{"compound": "ClTl", "space_group": "No. 225", "method": "GW (G0W0@PBE)", "theoretical minimum direct band gap [eV]": 3.955, "measured": "ClTl (CsCl structure, Pm-3m): smallest direct gap = 3.41 eV (4.2 K, X6+ to X6-)"}
{"compound": "MnW", "space_group": "No. 65", "method": "LDA", "net spin moment [μB/atom]": 0.57}
{"compound": "TaTi4N5", "space_group": "P-6m2", "method": "PET-OMat-S (machine-learned potential)", "remark": "without LO-TO splitting", "maximum zone-center phonon frequency (no LO-TO splitting) [cm⁻¹]": 616}
{"compound": "BaGa2H2", "space_group": "No. 164", "method": "r²SCAN", "E_f [eV/atom]": -0.55}
{"compound": "CdMgO6Zn4", "space_group": "No. 10", "system": "(001) in-plane biaxial strain of +1.6%, no out-of-plane cell relaxation", "method": "HSE06@PBE", "theoretical bandgap energy [eV]": 2.20}
{"compound": "O3ScY", "space_group": "No. 161", "method": "PBE", "remark": "doubtful", "direction-averaged hole mass m_h (harmonic mean) [m_0]": 3.056}
{"compound": "IrMo", "space_group": "No. 187", "method": "r²SCAN", "N(E) within ~0.2 eV of E_F [states/eV per atom]": 0.747, "average electron speed at the Fermi level [10⁵ m/s]": 6.034}
{"compound": "La4O12Si2Zr", "space_group": "No. 148", "system": "(0001) in-plane biaxial strain of -2.4%, no out-of-plane cell relaxation", "method": "r²SCAN", "ΔE vs. the undeformed cell [meV atom⁻¹]": 20.54, "average of the two in-plane principal stresses (tension taken as positive) [GPa]": -11.70}
{"compound": "Ba2ZrPbO6", "space_group": "Fm-3m", "system": "-1.5% biaxial strain in the (111) plane", "method": "r²SCAN", "m_e* [m_0]": 0.38}
{"compound": "CdMn3Se4", "space_group": "No. 164", "system": "pressurized to 1.5 GPa", "method": "PBE", "largest local spin magnetic moment μ_spin [μ_B]": 4.051}
{"compound": "Ga6P3As2Sb", "space_group": "Cm", "method": "GFN1-xTB (tight binding)", "lowest q = 0 optical phonon frequency ν_opt (minus sign if imaginary) [cm⁻¹]": 37.12}
{"compound": "Li2O6TaV", "space_group": "No. 146", "system": "ε_[0001] = +3%, uniaxial", "method": "PBE", "strain averaged over the two transverse directions [%]": -0.599}